DFT results

According to r2SCAN on HSE06 geometries, a nearest-neighbor Al<sub>Si</sub>–Au<sub>Si</sub> pair in diamond cubic silicon (#227) (charge -1, spin 1/2, about Cs symmetry, nucleus: Al with 3 Si at 2.43 to 2.44 Å and 1 Au at 2.53 Å, part of the defect, 3.77 Å from the atom with the most spin) has a ²⁷Al quadrupolar coupling constant of 14.9 MHz and a net unpaired spin inside the atomic Voronoi polyhedron of 0.011 electrons.